| Formula | Space group | Method | Result |
|---|---|---|---|
| Tl2SiCl6 | Fm-3m, cubic | LDA | single-crystal elastic constant C44 18.21 GPa; Voigt-Reuss-Hill Poisson ratio ν_VRH 0.286; vL (polycrystal) 2.936 km s⁻¹; aggregate shear-wave velocity VS 1.608 km s⁻¹; Debye temperature from elastic wave velocities 188.8 K |
| FeRh3Al2 | P4/mmm, tetragonal | SevenNet-l3i5 (machine-learned potential) | single-crystal elastic constant C44 64.18 GPa; Voigt-Reuss-Hill Poisson ratio ν_VRH 0.346; vL (polycrystal) 4.630 km s⁻¹; aggregate shear-wave velocity VS 2.247 km s⁻¹; Debye temperature from elastic wave velocities 317.5 K |
| RbLiTeO4 | I-4, tetragonal | PET-OMat-S+D3(BJ) (machine-learned potential) | single-crystal elastic constant C44 9.30 GPa; Voigt-Reuss-Hill Poisson ratio ν_VRH 0.273; vL (polycrystal) 3.446 km s⁻¹; aggregate shear-wave velocity VS 1.926 km s⁻¹; Debye temperature from elastic wave velocities 241.4 K |
| AlP3 | R-3m, rhombohedral | PET-MAD-S 1.6 (machine-learned potential) | single-crystal elastic constant C44 39.76 GPa; Voigt-Reuss-Hill Poisson ratio ν_VRH 0.227; vL (polycrystal) 7.280 km s⁻¹; aggregate shear-wave velocity VS 4.326 km s⁻¹; Debye temperature from elastic wave velocities 553.0 K |
| Zr3CuAl3Sn2 | P-62m, hexagonal | PET-MAD-S 1.6 (machine-learned potential) | single-crystal elastic constant C44 62.86 GPa; Voigt-Reuss-Hill Poisson ratio ν_VRH 0.302; vL (polycrystal) 5.181 km s⁻¹; aggregate shear-wave velocity VS 2.760 km s⁻¹; Debye temperature from elastic wave velocities 343.1 K |
| Hf2WC3 | P-3m1, trigonal | PET-OMat-S (machine-learned potential) | single-crystal elastic constant C44 210.8 GPa; Voigt-Reuss-Hill Poisson ratio ν_VRH 0.223; vL (polycrystal) 6.175 km s⁻¹; aggregate shear-wave velocity VS 3.685 km s⁻¹; Debye temperature from elastic wave velocities 534.6 K |
| MoRh2Al | I4/mmm, tetragonal | MACE-MPA-0 (machine-learned potential) | single-crystal elastic constant C44 74.19 GPa; Voigt-Reuss-Hill Poisson ratio ν_VRH 0.348; vL (polycrystal) 5.675 km s⁻¹; aggregate shear-wave velocity VS 2.736 km s⁻¹; Debye temperature from elastic wave velocities 377.7 K |
| Zn2Cd4SeTe5 | P3m1, trigonal | PET-MAD-S 1.6 (machine-learned potential) | single-crystal elastic constant C44 11.95 GPa; Voigt-Reuss-Hill Poisson ratio ν_VRH 0.336; vL (polycrystal) 3.319 km s⁻¹; aggregate shear-wave velocity VS 1.649 km s⁻¹; Debye temperature from elastic wave velocities 173.8 K |
| TaMo4VC3 | P3m1 | PET-OMat-S (machine-learned potential) | single-crystal elastic constant C44 97.74 GPa; Voigt-Reuss-Hill Poisson ratio ν_VRH 0.283; vL (polycrystal) 6.523 km s⁻¹; aggregate shear-wave velocity VS 3.590 km s⁻¹; Debye temperature from elastic wave velocities 512.8 K |
| Zr4AgCu | P4/mmm | MACE-MPA-0 (machine-learned potential) | single-crystal elastic constant C44 60.59 GPa; Voigt-Reuss-Hill Poisson ratio ν_VRH 0.337; vL (polycrystal) 4.634 km s⁻¹; aggregate shear-wave velocity VS 2.300 km s⁻¹; Debye temperature from elastic wave velocities 280.6 K |
| ZrVPb | I4/mmm, tetragonal | PET-MAD-S 1.6 (machine-learned potential) | single-crystal elastic constant C44 38.40 GPa; Voigt-Reuss-Hill Poisson ratio ν_VRH 0.328 |
| TiPtCu | P4/nmm, tetragonal | MACE-MPA-0 (machine-learned potential) | single-crystal elastic constant C44 70.41 GPa; Voigt-Reuss-Hill Poisson ratio ν_VRH 0.362 |